First-principles data

PBE gives cubic tungsten monoboride [Fm-3m] an energy of formation of -0.1 eV/atom. In experiments on WB (I41/amd), the formation enthalpy is -17 kcal/mol (298 K). r2SCAN+rVV10 gives rhombohedral Cu3Mo2Cl9 [R32] a net moment of 0.0 μB/atom. r2SCAN predicts that CaCuSeF [P4/nmm] has a net moment of 0.0 μB/atom. r2SCAN predicts that Eu(OH)2 [P-3m1] has an energy of formation of -1.9 eV/atom. r2SCAN predicts that monoclinic ScHf4N5 [C2/m] has an energy of formation of -2.0 eV/atom. r2SCAN gives monoclinic LiHB2O4 [P21] an energy of formation of -2.3 eV/atom. r2SCAN predicts that cubic Nb6IrAs [Pm-3] has a net moment of 0.0 μB/atom. r2SCAN gives tetragonal Lu5As3P [P4/nmm] a volume of 22 Å³/atom. r2SCAN predicts that Cs3RhF6 [C2/m] has an energy of formation of -2.6 eV/atom. r2SCAN gives Rb2NaOsO6 [Imm2] a volume of 15 Å³/atom. r2SCAN gives KSb2F7 [C2/m] a density of 4.17 g/cm³, an energy above competing phases of 57 meV/atom and a cohesive energy of 3.81 eV/atom. vdW-DF-cx gives rhombohedral CaSnS2 [R-3m] a volume of 24 Å³/atom.